Compound & Symmetry & Case & Functional & Remark & Result \\
\hline
Bi$_2$PbS$_4$ & No. 166 & atomically thin sheet, 1 ML & HSE06 & - & IP 6.79 eV \\
Ga$_7$Ni$_5$Sc & No. 44 & - & BEEF-vdW & doubtful: it includes the strain energy of another functional's geometry & E$_f$ -0.40 eV atom⁻¹ \\
AuYSi & - & film with its surfaces parallel to the (001) planes, thickness ≈ 12 Å, indices referred to the ordered cell & HSE06 & - & vacuum work function 3.06 eV \\
Ru$_2$SrGeP & No. 107 & Co$_{\mathrm{Ru}}$ defect, 1 of 10 replaced & r2SCAN & - & near-Fermi-level density of states (DOS, window half-width ≈ 0.4 eV) 0.398 states/eV per atom \\
(10$\bar{1}$0)-oriented CuPt$_3$ surface & No. 166 & 4.7-Å-thick slab & PBEsol & - & mean nearest-neighbour (NN) spacing 2.534 angstrom; geometric slab thickness excluding atomic radii 4.638 angstrom; shortest interatomic distance 2.477 angstrom \\
InCo$_2$U$_2$ & No. 127 & Y$_{\mathrm{U}}$ defect, 1 of 12 replaced & HSE06 & - & near-Fermi-level density of states (DOS, window half-width ≈ 0.4 eV) 0.656 states/eV per atom \\
AlInZrHf & No. 99 & Sn$_{\mathrm{In}}$ defect, 1 of 8 replaced & BEEF-vdW & - & near-Fermi-level density of states (DOS, window half-width ≈ 0.4 eV) 0.667 states/eV per atom \\
IrNiGe2 & Pmc21 & (010) surface, 11.9 Å film & LDA (VWN) & - & near-Fermi-level density of states (DOS, window half-width ≈ 0.2 eV) 0.357 states/eV per atom \\
AgIrBa$_2$C & No. 123 & neutral V$_{\mathrm{Ir}}$ defect, 30-atom supercell, elemental reference states & r2SCAN & - & defect formation enthalpy ΔH$_f$ 3.41 eV \\
MoW$_2$Ta$_3$ & No. 65 & - & EAM (force field) & - & shear modulus (VRH average) 97.85 GPa; Hill-averaged Young's modulus 257.5 GPa; Poisson's ratio (Voigt–Reuss–Hill average) 0.316 \\
Ga$_2$AuPd$_2$ & No. 127 & Cd$_{\mathrm{Au}}$ defect, 1 of 6 replaced & HSE06 & doubtful & near-Fermi-level density of states (DOS, window half-width ≈ 0.4 eV) 0.206 states/eV per atom \\
HfTiGe2O8 & Imm2 & neutral Ti-on-Ge antisite (site 2 of 2), 24-atom cell & LC-ωPBE & - & calculated widest band gap in the vicinity of the Fermi level 9.214 eV; calculated gap between the highest occupied and lowest unoccupied levels 9.214 eV \\
FrCrSe2 & - & (11-20) film, about 8 Å thick (on the ordered crystal's own axes) & PBEsol & - & IP 2.89 eV \\
GaAu$_4$La$_2$Ge$_3$ & No. 115 & - & HSE06 & - & near-Fermi-level density of states (DOS, window half-width ≈ 0.4 eV) 0.290 states/eV per atom \\
Ba3Hf2O7 & I4/mmm & Y substituting for Ba (9-fold site), 1 in 6 & r2SCAN & - & total spin moment per cell 0.997 μB; largest local spin magnetic moment μ$_{spin}$ 0.234 μB \\
(100)-oriented Ir$_2$HfSc surface & No. 139 & 6.6-Å-thick slab & BEEF-vdW & - & vacuum work function 4.42 eV \\